Computed values

* Hf(NMe2)4 adsorbed on bare Ge(111), with adatoms and rest atoms (2×2), molecular adsorption, coverage 0.60 nm⁻²: r2SCAN+rVV10 shortest bond from adsorbate N to surface Ge 2.11 Å, largest Hf-N bond length change, adsorbed minus free molecule 0.141 Å, largest C-N bond length change, adsorbed minus free molecule 0.025 Å